Calculations on a Zn atom (neighbours O at 1.89, 1.96 and 2.09 Å; H at 1.69 Å; nearest metal Zn at 2.71 Å; 1.69 Å from the defect) at an O vacancy holding one H (charge 0; as H on metal; the missing O was bonded to 1 Ga and 2 Zn; nearest metals Ga at 1.8 Å, Zn at 1.9 Å, Zn at 1.9 Å, Zn at 3.2 Å and Zn at 3.3 Å) in amorphous oxide of Ga and Zn in the atomic ratio 1:5 with LAK on r2SCAN geometries (remark: not checked against measurements; a learned potential made the glass; it may ionize in a larger cell; the isotropic part lacks core polarization; this form is never the stable one in HSE06) yield an isotropic ⁶⁷Zn hyperfine coupling constant of 7.5 MHz, a smallest-magnitude principal value of the ⁶⁷Zn hyperfine tensor of 4.3 MHz, a ⁶⁷Zn HFC tensor principal value of intermediate magnitude of 6.6 MHz and a ⁶⁷Zn HFC tensor principal value of greatest magnitude of 11.7 MHz.
Calculations on a Si atom (bonded to 1 F at 1.58 Å, 2 O at 1.64 to 1.66 Å and 1 N at 1.76 Å; bonded to the added F; 2.4 Å into the amorphous Si4O5N2 from the interface) at an O vacancy with added F (charge -1; 2.1 Å into the amorphous Si4O5N2 from the interface) in a stack of Si(001) with an overlayer of Si4O5N2 with r2SCAN ΔSCF on HSE06 geometries (remark: atoms' shifts narrowly missed their lab check; one small model of the interface; the frozen core made Si's shifts 12% too large in test molecules) yield a Si 2p CLS vs. the same atom with the defect absent of -0.11 eV.
Calculations on Co substituted for W at the (211) twin boundary of C11b-type WSi2 (solute on the W site 1.6 Å away from the interface plane, boundary area of 0.85 nm² per solute atom) with DFT (r2SCAN) (remark: not checked against measurements) yield an E_seg vs. substitutional solute in bulk WSi2 (E_seg < 0: segregation favored) of -0.78 eV.
Calculations on [Ru(C10H13N2O8)(H2O)] in aqueous solution (octahedral, doublet, ligand bound by 2 amine N and 3 carboxyl O, protonated at carboxyl O; ligand, in any protonation state: ethylenediaminetetraacetate) with B3LYP-D4/C-PCM with no outer waters yield a d(O–H) of the most positively charged hydrogen of 0.978 Å, a zero-point vibrational energy of 731.5 kJ mol⁻¹ and a CN_Ru of 6.
Calculations on a F atom occupying an O lattice site (F_O) in hexagonal GeO2 (net magnetization 0 μB (q = +1), 1 μB (q = 0)) with hybrid DFT (HSE06) (remark: one charge is never the lowest (negative U); one vibration describes it poorly; from an extrapolated curve; such barriers missed their lab check, and real ones can be far lower) yield a height of the crossing point above the initial-state minimum in the configuration coordinate diagram, electron capture at q = +1 of 0.21 eV, a Marcus barrier for electron capture in charge state +1 of 0.20 eV and a Marcus hole-capture barrier, q = 0 of 0.74 eV.
Calculations on an O vacancy with added 2 F near the interface of SiO2 on relaxed Si0.5Ge0.5(001) (0.0 Å into the amorphous SiO2 from interface 1) with hybrid DFT (HSE06) (remark: one site in one model; not checked against measurements) yield a binding energy (positive if bound) relative to 2 separate atoms of interstitial F 8.8 Å into the Si0.5Ge0.5 (Fermi level at the VBM of Si0.5Ge0.5) of 3.39 eV, a binding energy (positive if bound) relative to 2 separate atoms of interstitial F 8.8 Å into the Si0.5Ge0.5 (Fermi level at mid-gap of Si0.5Ge0.5) of 4.31 eV and a binding energy (positive if bound) relative to 2 separate atoms of interstitial F 8.8 Å into the Si0.5Ge0.5 (Fermi level at the CBM of Si0.5Ge0.5) of 3.47 eV.
With DFT (r2SCAN), we obtain for a silicon vacancy close to the Si(001)/Al2O3 interface (1.8 Å into the Si from interface 2, the lower (001) face of Si against Al2O3, at a site bonded to 4 Si) (remark: one site in one model; shallow levels aren't counted; the defect moves or rebonds away from this site; includes a wider rearrangement of the stack) a stable defect charge state q from VBM to CBM of Si of 0.00 e.
With r2SCAN+rVV10 + transition-state theory with a kT/h prefactor, we obtain for an O3≡Si• dangling bond near the SiO2/Si0.75Ge0.25(110) interface, with the Si0.75Ge0.25 pseudomorphically strained to Si (4.3 Å into the amorphous SiO2 from interface 2, total charge 0, reaction: Si-H + HCl → Si-Cl + H2) (remark: one path at one site in one model; the reactants have a lower arrangement; not checked against measurements) a base-10 logarithm of the zero-point-corrected forward rate in s⁻¹ at 125 °C of 1.4 and a base-10 logarithm of the zero-point-corrected forward rate in s⁻¹ at 400 °C of 6.3.
With r2SCAN+rVV10, we obtain for a top Sc atom (originally bonded to 5 O) carrying 3 OCH3 (the surface has 3 H on its O atoms) on bare bixbyite Sc2O3(111) surface (periodic surface cell, 1.67 nm² in area) a Bader charge q of the scandium atom of 2.08 e, a total ligand charge from Bader analysis of -2.29 e, an outward shift of the Sc atom of -0.07 Å, a shortest bond distance from the Sc atom to the surface of 1.94 Å and a remaining surface coordination of the Sc atom, ligands excluded of 2.
Calculations on interstitial F in a stack of amorphous Ta2O5 between TiN(001) electrodes with 5.2 more O per nm² (2.0 Å from the electrode's outer plane at interface 1, 8.6×10¹³ per cm²) with LAK (remark: one site in one model) yield a ΔN_Bader of the electrode due to the defect (positive for electrons gained) of -0.48 and a charge state of the F atom by Bader charge partitioning of -0.68 e.
Calculations on Eu:Hf0.5Zr0.5O2 in the antipolar Pbca phase, 18.8 cation% Eu, with compensating V_O on 4.69% of O sites (fully relaxed Hf13Zr13Eu6O61 supercell, one special quasi-random structure) with r2SCAN+rVV10 (remark: the antipolar phase is strongly distorted; a more distorted form of the stress-free antipolar phase is lower) yield an effective coordination number around Eu of 7.0, a mean bond length around Eu of 2.345 Å, an effective coordination number around Hf of 6.5, a mean bond length around Hf of 2.130 Å, an effective coordination number around Zr of 6.5 and a mean bond length around Zr of 2.141 Å.
Calculations on the ligand transfer Cl* + Hdmae → dmae* + HCl (dmae = 2-dimethylaminoethoxide), which hands dmae to a top Mg atom (originally bonded to 5 Cl) on MgCl2(10-14) (1.56 nm² cell) with RPBE//r2SCAN+rVV10 (remark: r2SCAN+rVV10 missed its lab check on barriers; a lower path may exist) yield an activation barrier relative to the adsorbed state of 1.09 eV, a relative energy of the transition state, with the separated reactants as zero of 0.76 eV and an energy barrier of the back reaction from the adsorbed products of 0.53 eV.
Calculations on the etch step (*Ge)(*Si)Ge(OH)2 + H2O(g) + H2O(g) → (*Ge)Ge(OH)3 + *SiH + H2O(g) (H2O breaking the Ge-Si back bond, with a second H2O as the proton's relay; once the site has reacted with 1 H2O) on (2×1)-reconstructed Si0.5Ge0.5(100) surface with each dimer atom terminated by one hydrogen atom (Ge with initial-state bonds to O at 1.79 and 1.80 Å, to Si at 2.40 Å and to Ge at 2.44 Å, 2.40 Å bond cleaving, in a 1.22 nm² cell) with r2SCAN+rVV10 (remark: one random arrangement of the alloy) yield a Ge-O distance at the transition state (a bond that the reaction forms) of 1.86 Å, a O-H distance at the transition state (a bond that the reaction forms) of 1.05 Å, a Si-H distance at the transition state (a bond that the reaction forms) of 1.85 Å, an O-H bond length at the saddle point, shorter of two broken bonds of 1.20 Å, an O···H distance in the TS, longer of the two bonds that break of 1.46 Å and a germanium–silicon separation in the transition state for the bond that breaks of 3.74 Å.
Calculations on an O atom (bonded to 1 In, 1 Ga and 2 Zn; 2.54 Å from the defect) at an O vacancy holding two H (charge 0; as two H on metals; the missing O was bonded to 3 In and 1 Zn; nearest metals In at 2.0 Å, Zn at 2.3 Å, In at 2.5 Å, In at 2.5 Å and Zn at 2.6 Å) in a-In–Ga–Zn–O with cation ratio In:Ga:Zn = 2:1:3 with HSE06 on r2SCAN geometries (remark: such values missed their lab check; a learned potential made the glass) yield a ¹⁷O quadrupole coupling constant (C_Q) of 2.24 MHz.
With LAK with a full core hole on r2SCAN geometries, we obtain for an O atom (of a hydroxyl; neighbours Zn at 2.01 Å (which has 4 O), Zn at 2.03 Å (4 O), In at 2.19 Å (6 O); H at 1.004 Å; 1.0 Å from the defect) at interstitial H (charge +1; as a hydroxyl; nearest metals Zn at 2.4 Å, Zn at 2.4 Å, In at 2.6 Å, Zn at 2.7 Å and In at 2.9 Å) in a-InGaZnO4 obtained at a quenching rate of 3 K ps⁻¹ (smeared by 1 eV, energy axis anchored to the peak position measured for ZnO) (remark: not checked against measurements; a learned potential made the glass) a height of the only peak in the O K-edge absorption cross-section of 1.56 Mb.
Calculations on tetragonal (P42/nmc) Hf0.5Zr0.5O2 with Ce on 12.5% of the cation sites (clamped to the polar phase's (111) plane at +2% biaxial strain, in its own lowest orientation, one quasi-random Hf14Zr14Ce4O64 cell) with r2SCAN+rVV10 (remark: the tetragonal cell is distorted, and is tetragonal only on average) yield an average Bader charge per Ce atom of 2.42 e and an average Bader charge per Zr atom of 2.69 e.